Computed values

Sr<sub>2</sub>Ag<sub>2</sub>Ga in C2/m / DFT (r2SCAN) / lightness in the CIE L*a*b* color space: 82 / a* value: 1 / b* coordinate in CIELAB colour space: 1 / chroma in the CIE L*a*b* colour space: 1
YMg<sub>5</sub>Ni<sub>2</sub> in Immm / DFT (r2SCAN) / lightness in the CIE L*a*b* color space: 85 / a* value: 0.00 / b* coordinate in CIELAB colour space: -3 / chroma in the CIE L*a*b* colour space: 3
Y4Ni2GaGe4 in C2/m / DFT (r2SCAN) / lightness in the CIE L*a*b* color space: 77 / a* value: -1 / b* coordinate in CIELAB colour space: 4 / chroma in the CIE L*a*b* colour space: 4
LaCuGe in P-6m2 / DFT (r2SCAN) / lightness in the CIE L*a*b* color space: 71 / a* value: 0.00 / b* coordinate in CIELAB colour space: 1 / chroma in the CIE L*a*b* colour space: 1